First-principles data

* an interstitial N2 molecule in amorphous Ga2O3: DD-PBE0 (remark: a learned potential made the glass; not checked against measurements; a lower hop is often missed; one hop doesn't show how mobile it is) standard deviation over sites beside voids of the lowest single-hop barrier (charge 0, N2 moves to another place) 0.75 eV
* molecular N₂ interstitial defect in a-InGaZnO₄: DFT (r2SCAN) (remark: a learned potential made the glass; not checked against measurements; a lower hop is often missed; one hop doesn't show how mobile it is) standard deviation over sites beside voids of the lowest single-hop barrier (charge 0, N2 moves to another place) 0.80 eV
* an interstitial N2 molecule in amorphous In-Ga-Zn oxide (In:Ga:Zn = 2:1:2): HISS (remark: a learned potential made the glass; not checked against measurements; a lower hop is often missed; one hop doesn't show how mobile it is) standard deviation over sites beside voids of the lowest single-hop barrier (charge 0, N2 moves to another place) 0.73 eV
* interstitial molecular N₂ in amorphous indium zinc oxide (In:Zn = 1:2): DFT (r2SCAN) (remark: a learned potential made the glass; not checked against measurements; a lower hop is often missed; one hop doesn't show how mobile it is) standard deviation over sites beside voids of the lowest single-hop barrier (charge 0, N2 moves to another place) 0.69 eV